First-principles data

compound  symmetry  system  functional  remark  result  measured
Ti3Al  P63/mmc  Mo substituting for Ti, 1 in 18  SCAN  doubtful: it includes the strain energy of another functional's geometry  substitution energy 0.12 eV  -
H4ISb  P4/nmm  -  r2SCAN+D3(BJ)  -  c33 25.48 GPa; c44 12.44 GPa; ν_VRH 0.280  -
intermetallic MnPd6Al  P4/mmm  -  DFT-r2SCAN  -  a 3.897 Å; cell parameter along the c axis 7.722 Å  -
CoNi4PdPt2Si4  I4mm  -  PET-OMat-S (machine-learned potential)  -  bulk modulus K 200 GPa  -
zinc aluminum telluride (Zn3Al2Te6)  R3  neutral vacant Al site (Va_Al) (site 2 of 2), 33-atom supercell, referenced to the pure elements  MACE-MPA-0 (machine-learned potential)  -  energy of formation 3.02 eV  -
zirconium tantalum molybdenum carbide (Zr2Ta2MoC5)  Imm2  -  PET-OMat-S (machine-learned potential)  -  Hill-averaged shear modulus GH 176.8 GPa; VRH-averaged elastic modulus E 437.4 GPa; ν_VRH 0.237; isotropic aggregate VP 7.175 km s⁻¹; polycrystalline transverse sound velocity 4.215 km s⁻¹; Debye temperature ΘD from the average sound velocity 613.0 K  -
Hf5ZrC4N2  P3m1  Cl substituting for C (site 1 of 4), 1 in 16  TM  -  DOS near EF (about ±0.4 eV) 0.197 states/eV per atom  -
sodium rhenium fluoride (NaReF6)  Fm-3m  (001) facet, 4.2 Å thick layer  DFT-PBEsol  -  net magnetic moment μ 0.25 μB/atom  -
Fe2Co3Ni2  R3m  -  EAM (force field)  -  frequency of the lowest Γ-point optical mode (negative values denote imaginary frequencies) 50.54 1/cm  -
ordered Sr0.75Ca0.25Al2  R3m  -  HISS  -  DOS near EF (about ±0.4 eV) 0.445 states/eV per atom  -
Ca2Pt3PdSi4  C222  neutral Pd-on-Pt antisite (4-fold site), 30-atom cell, from the pure elements  optB88-vdW  doubtful: it includes the strain energy of another functional's geometry  energy of formation 0.47 eV  -
Cr3Mo3Ge2  R32  -  DFT-r2SCAN  -  DOS near EF (about ±0.4 eV) 0.656 states/eV per atom  -
2H-CSi  P63mc  Ge incorporated on the Si sublattice (Ge_Si), substitution level 1/24  DD-RSH-CAM  -  computed widest band gap in the vicinity of the Fermi level 3.446 eV; computed HOMO-LUMO energy gap ΔEHL 3.446 eV  undoped CSi (2H, P63mc): band gap = 3.3 eV
intermetallic Zr2MnRh  P4/mmm  -  DFT-r2SCAN  -  E_f -0.45 eV/atom  -
Sc2S3  Fddd  Li substituting for Sc (site 1 of 2), 1 in 16  r2SCAN+rVV10  doubtful: the moment doesn't fit the electron count, so bands are partly filled on this k-mesh  total magnetic moment per cell 1.268 μ_B; highest spin moment of any atom 0.246 μ_B  -
Al4As3CdSbSe  Pm  -  DD-r2SCANH  -  computed band-gap energy 1.77 eV  -
thallium zirconium telluride (Tl4ZrTe4)  C2/m  (110) facet, 16.2 Å thick layer  r2SCAN+rVV10  -  computed lowest direct bandgap 0.966 eV  -
In3P2As  Pmn21  -  r2SCAN+D4+SOC  -  computed band-gap energy 0.58 eV  -
hafnium zirconium cobalt silicide (Hf2ZrCo4Si4)  Immm  -  MACE-MPA-0 (machine-learned potential)  -  E_f -0.83 eV/atom  -
intermetallic AuCu4In  F-43m  -  AM05  -  DOS near EF (about ±0.4 eV) 0.341 states/eV per atom  -
BaOSZn  P3m1  -  HSE12  -  computed lowest direct bandgap 3.914 eV  -
Heusler InPd2Sc (110)  -  4.6 Å thick layer  DFT-HSE06  -  vacuum work function 3.79 eV  -
MgCd2Zn2O5  I-4m2  Hg substituting for Zn, 1 in 10  DFT-PBEsol  -  computed widest band gap in the vicinity of the Fermi level 0.218 eV; computed HOMO-LUMO energy gap ΔEHL 0.218 eV  -
intermetallic SrPdAuSn2 (100)  P4/nmm  9.3 Å thick layer  DFT-HSE06  -  computed band-gap energy 0.00 eV  -
intermetallic Sc5Ru4In (110)  P4/mmm  4.5 Å thick layer  DFT-HSE06  -  computed band-gap energy 0.00 eV  -
VFe6Ga  P4/mmm  Al substituting for Ga, 1 in 4  r2SCAN+rVV10  doubtful  substitution energy -0.22 eV  -
lithium magnesium cobalt fluoride (Li2MgCoF6)  R3  -  DFT-PBEsol  -  computed HOMO-LUMO energy gap ΔEHL 0.504 eV  -
lithium barium gallium phosphide (LiBaGaP2)  C2/m  (110) facet, 7.6 Å thick layer  DFT-PBEsol  -  surface energy σ 0.96 J/m^2  -
intermetallic TiZnGa  -  (11-20) slab, thickness t ≈ 8 Å  DFT-PBEsol  -  a 2.935 Å; unit cell dimension b 7.240 Å; average nearest-neighbour interatomic distance 2.557 Å; thickness d from the bottommost to the topmost atom 6.720 Å  -
indium gallium phosphide (In2GaP3)  Pmm2  neutral vacant In site (Va_In) (site 1 of 3), 24-atom host supercell  WC  doubtful  total magnetic moment per cell 0.006 μ_B; highest spin moment of any atom 0.001 μ_B  -
SrCaMg2Hg4Al4  C2/m  -  DFT-r2SCAN  -  volume 22.6 Å³ per atom  -
Ca2MnBr6  -  Se substituting for Br (next to 2 Ca and 1 Mn) in a sheet, 1 in 18  DFT (LDA)  -  E_vac − E_CBM 6.11 eV  -